| formula | system | method | remark | energy of the initial state relative to the neutral dangling bond alone and H2 in the gas [eV] | energy of the transition state relative to the neutral dangling bond alone and H2 in the gas [eV] | reaction energy from separated reactants to separated products [eV] |
|---|---|---|---|---|---|---|
| •N≡Si2Ga center near the Si3N4 interface with polar GaN surfaces | 1.1 Å into the amorphous Si3N4 from interface 1, the Ga face, (0001), of GaN against Si3N4, total charge 0, reaction: N• + H2 → N-H + H | r2SCAN | one path at one site in one model; the released atom ends up bonded, not free; not checked against measurements | 1.82 | 2.01 | 0.64 |